- low quartz (silica), C(O)-K(i) associate, overall spin moment 0 μB when the defect charge is +3, 1 μB when it is +2: HSE06 (remark: it has rearranged away from the named sites; the same atoms are lower as another defect; the pair isn't bound at some charges; an unsure charge correction; one vibration describes it poorly; such values missed their lab check) Huang–Rhys factor on the q = +3 potential energy surface, starting from the q = +2 structure 90, ħΩ (charge +3, +3/+2 configuration coordinate) 19 meV, Huang–Rhys factor on the q = +2 potential energy surface, starting from the q = +3 structure 59, ħΩ (charge +2, +3/+2 configuration coordinate) 34 meV, emission linewidth at 0 K for electron capture by the +3 charge state 0.55 eV